| Formula | System | Method | Remark | Tungsten 4f7/2 electron binding energy below the Fermi level after calibration against a single experimental peak [eV] | Binding energy offset of the tungsten 4f7/2 photoemission peak from the substrate's own peak [eV] |
|---|---|---|---|---|---|
| bare W(110) | surface W atom (bonded to 10 W, and to C of the adsorbate; level with the adsorbate-free surface's top heavy atom; one of 2 alike) beside reacted InMe3 (split into CH3In (on W) and 2 × CH3 (on W)), coverage 0.88 per nm² | PBEsol ΔSCF on r2SCAN+rVV10 geometries | its lab check passed, but had no case like this; other products may be lower | 31.20 | -0.19 |